DFT results

When an isolated Ga⁰–Br⁰ atom pair (lowest electronic state found, head-on collision, by centre-of-mass energy) is calculated with scalar-relativistic PBE0 (remark: not checked against measurements), the r_min(E = 1 eV) is 1.718 Å, the r_min(E = 3 eV) is 1.653 Å, the r_min(E = 10 eV) is 1.505 Å, the r_min(E = 30 eV) is 1.299 Å, the r_min(E = 100 eV) is 1.033 Å and the r_min(E = 300 eV) is 0.809 Å.